1. Bi2CdK4 (space group R-3m), neutral Bi vacancy (V_Bi), supercell size: 28 atoms, reference: pure elements: DFT-PBEsol formation energy E_f 1.62 eV
2. Sc6As3SeS2 (space group C2/m), neutral Sc vacancy (V_Sc) (next to 3 As and 3 S), supercell size: 36 atoms, reference: pure elements: DFT-r2SCAN formation energy E_f 2.33 eV
3. In6Ti5Hf (space group Immm), neutral In vacancy (V_In) (next to 1 Hf, 4 In and 7 Ti), supercell size: 36 atoms, reference: pure elements: r2SCAN+SOC (remark: doubtful: it includes the strain energy of another functional's geometry) formation energy E_f 2.42 eV
4. Ir3FeHf4 (space group I4/mmm), neutral Fe-on-Hf antisite (Fe_Hf), supercell size: 32 atoms, reference: pure elements: PET-OMat-S (machine-learned potential) formation energy E_f 1.75 eV
5. Ga2PtZr2 (space group P4/mbm), neutral H interstitial (H_i), supercell size: 30 atoms, reference: pure elements: DFT-HSE06 (remark: doubtful: it includes the strain energy of another functional's geometry) formation energy E_f -0.35 eV
6. AlHf4C2Te (space group P-6m2), neutral Al-on-Hf antisite (Al_Hf) (site 1 of 2), supercell size: 32 atoms, reference: pure elements: DFT-HSE06 (remark: doubtful: it includes the strain energy of another functional's geometry) formation energy E_f 2.64 eV
7. TiPd6In (space group P4/mmm), neutral Ti-on-Pd antisite (next to 8 Pd and 4 Ti), 32-atom cell, from the pure elements: DFT-PBEsol formation energy E_f -0.04 eV
8. GaCrV2O6 (space group R3), neutral native vanadium interstitial, supercell size: 40 atoms, reference: pure elements: DFT-HSE06 (remark: doubtful: it includes the strain energy of another functional's geometry) formation energy E_f 1.39 eV
9. Pt4Ti4GeSi3 (space group I-42m), neutral Pt-on-Ti antisite (Pt_Ti) (site 2 of 2), supercell size: 24 atoms, reference: pure elements: DFT-r2SCAN formation energy E_f 4.42 eV
10. Ga3InN2As2 (space group Pm), neutral In-on-As antisite (In_As) (next to 3 Ga and 1 In), supercell size: 32 atoms, reference: pure elements: PET-OMat-S (machine-learned potential) formation energy E_f 1.90 eV
11. BaTiV2O8 (space group C2/m), neutral V-on-Ti antisite, 48-atom cell, from the pure elements: DFT-HSE06 (remark: doubtful: it includes the strain energy of another functional's geometry) formation energy E_f 2.08 eV
12. SrHfIr2Al (space group I-4m2), neutral Hf vacancy, 25-atom cell, from the pure elements: GAM (remark: doubtful: it includes the strain energy of another functional's geometry) formation energy E_f 2.29 eV
13. WTaC (space group P-3m1), neutral C vacancy (V_C) (next to 6 W), supercell size: 48 atoms, reference: pure elements: DFT-PBEsol formation energy E_f 0.62 eV
14. Sc3Au2CuZn3 (space group P31m), neutral Au vacancy, 27-atom cell, from the pure elements: DFT-PBEsol formation energy E_f 2.10 eV
15. In2PtHf6 (space group P-62m), neutral In vacancy (V_In), supercell size: 27 atoms, reference: pure elements: MACE-MPA-0 (machine-learned potential) formation energy E_f 2.06 eV
16. UIrSi (space group Pnma), neutral He interstitial, 24-atom cell, from the pure elements: DFT-PBEsol formation energy E_f 2.40 eV